Simulation summary

Ca2B2O5 (#2) by DFT (r2SCAN) → boron 2p occupation number per atom 1.1, mean energy of the filled boron 2p states measured from the valence band edge -4.41 eV, oxygen 2p occupation number per atom 5.1, mean energy of the filled oxygen 2p states measured from the valence band edge -2.54 eV
intermetallic Ba3Pd2Bi4 (#12) by r2SCAN+rVV10 → barium 5p occupation number per atom 6.0, centre of gravity of the occupied Ba 5p states with respect to the Fermi energy -14.01 eV, palladium 4d occupation number per atom 9.5, centre of gravity of the occupied Pd 4d states with respect to the Fermi energy -2.85 eV, bismuth 6s occupation number per atom 1.8, centre of gravity of the occupied Bi 6s states with respect to the Fermi energy -10.84 eV
CoV5(PO4)6 (P1) by r2SCAN+U → cobalt 3d occupation number per atom 7.1, mean energy of the filled cobalt 3d states measured from the valence band edge -2.82 eV, vanadium 3d occupation number per atom 3.0, mean energy of the filled vanadium 3d states measured from the valence band edge -3.03 eV, phosphorus 3p occupation number per atom 1.0, mean energy of the filled phosphorus 3p states measured from the valence band edge -6.98 eV
HfNb2As (Cmcm) by DFT (r2SCAN) → arsenic 4p occupation number per atom 3.6, centre of gravity of the occupied As 4p states with respect to the Fermi energy -4.64 eV
Ca3Pd7B2 (calcium palladium boride) (#166) by DFT (r2SCAN) → palladium 4d occupation number per atom 9.3, centre of gravity of the occupied Pd 4d states with respect to the Fermi energy -3.40 eV, boron 2p occupation number per atom 2.4, centre of gravity of the occupied B 2p states with respect to the Fermi energy -4.61 eV
Ba6ZnCo5Si6O24 (#1) by r2SCAN+U → barium 5p occupation number per atom 5.9, mean energy of the filled barium 5p states measured from the valence band edge -11.21 eV, zinc 3d occupation number per atom 9.9, mean energy of the filled zinc 3d states measured from the valence band edge -4.76 eV, cobalt 3d occupation number per atom 7.2, mean energy of the filled cobalt 3d states measured from the valence band edge -2.44 eV
Sn5GeSe6 (#12) by r2SCAN+rVV10 → selenium 4p occupation number per atom 4.5, centre of gravity of the occupied Se 4p states with respect to the Fermi energy -3.70 eV
Y4Se2S (#166) by r2SCAN+rVV10 → yttrium 4d occupation number per atom 2.1, centre of gravity of the occupied Y 4d states with respect to the Fermi energy -3.00 eV, selenium 4p occupation number per atom 4.6, centre of gravity of the occupied Se 4p states with respect to the Fermi energy -4.91 eV, sulfur 3p occupation number per atom 4.6, centre of gravity of the occupied S 3p states with respect to the Fermi energy -5.73 eV